At the r²SCAN level, F6 Li1 Rb2 Sb1 in No. 225 shows a volume of 15.8 Å³/atom.